According to r²SCAN+U+rVV10, BiCoMn2O6 (P2/c) has a largest atomic magnetic moment of 3.38 μB, a saturation magnetization of 0.77 T and a magnetic energy difference ΔE = E_other − E_FM (lowest-energy other order) of -10 meV per magnetic atom.

According to r2SCAN, CrTmGe (#63) (remark: 4f moments left out) has a largest atomic magnetic moment of 3.24 μB, a saturation magnetization of 0.00 T, a magnitude of the spin polarization at the Fermi level of 0.00 % and a magnetic energy difference ΔE = E_other − E_FM (lowest-energy other order) of -225 meV per magnetic atom.

At the r2SCAN level, BaFeTe3 (P-1) shows a largest atomic magnetic moment of 3.23 μB, a saturation magnetization of 0.00 T and a magnetic energy difference ΔE = E_other − E_FM (lowest-energy other order) of -28 meV per magnetic atom.

According to r2SCAN, Sc3FeMn2ZnNa3O10 (#8) has a largest atomic magnetic moment of 3.80 μB, a saturation magnetization of 0.00 T and a magnetic energy difference ΔE = E_other − E_FM (lowest-energy other order) of -218 meV per magnetic atom.

According to r2SCAN, IrRb3O4 (#139) (remark: the magnetic order is undecided) has a largest atomic magnetic moment of 0.67 μB, a saturation magnetization of 0.00 T and a magnetic energy difference ΔE = E_other − E_FM (lowest-energy other order) of -1 meV per magnetic atom.

At the r2SCAN level, InMo3N5 (P4/mmm) shows a largest atomic magnetic moment of 0.61 μB, a saturation magnetization of 0.00 T, a magnitude of the spin polarization at the Fermi level of 0.00 % and a magnetic energy difference ΔE = E_other − E_FM (lowest-energy other order) of -34 meV per magnetic atom.

At the r²SCAN+rVV10 level, NiMnS2 (Pnnm) shows a largest atomic magnetic moment of 4.07 μB, a saturation magnetization of 0.00 T and a magnetic energy difference ΔE = E_other − E_FM (lowest-energy other order) of -92 meV per magnetic atom.

According to r2SCAN, CrGe2 (#140) has a largest atomic magnetic moment of 2.50 μB, a saturation magnetization of 0.00 T, a magnitude of the spin polarization at the Fermi level of 0.00 % and a magnetic energy difference ΔE = E_other − E_FM (lowest-energy other order) of -163 meV per magnetic atom.

At the r²SCAN+U level, RuZn3O5 (#51) shows a largest atomic magnetic moment of 1.25 μB, a saturation magnetization of 0.00 T and a magnetic energy difference ΔE = E_other − E_FM (lowest-energy other order) of -38 meV per magnetic atom.

At the r²SCAN+U level, NiTl2GeO5 (#11) shows a largest atomic magnetic moment of 1.68 μB, a saturation magnetization of 0.00 T and a magnetic energy difference ΔE = E_other − E_FM (lowest-energy other order) of -6.6 meV per magnetic atom.

According to r2SCAN, Ti6CrFe5N2 (P4mm) (remark: the magnetic order is undecided) has a largest atomic magnetic moment of 2.77 μB, a saturation magnetization of 0.00 T and a magnitude of the spin polarization at the Fermi level of 0.00 %.

According to r²SCAN+U, MoHfO4 (#14) has a largest atomic magnetic moment of 1.16 μB, a saturation magnetization of 0.00 T and a magnetic energy difference ΔE = E_other − E_FM (lowest-energy other order) of -3 meV per magnetic atom.